First-principles data

Formula  Symmetry  System  Theory  Remark  Ordinary weak-field Hall coefficient at 295 K (negative if electron-like) (field along a) [×10⁻¹⁰ m³/C]  Ordinary weak-field Hall coefficient at 295 K (negative if electron-like) (field along c) [×10⁻¹⁰ m³/C]  Ordinary weak-field Hall coefficient at 295 K (negative if electron-like) (averaged over directions) [×10⁻¹⁰ m³/C]
AlPd$_{5}$I$_{2}$  I4/mmm, tetragonal  r2SCAN structure  HSE06 + Boltzmann transport with a constant relaxation time  the same calculation in r2SCAN missed its lab check on Hall coefficients for a constant mean free path; without dispersion, so weakly bound layers or chains may lie too far apart; so anisotropic that a polycrystal's value can lie far from the mean  2.41  0.637  1.82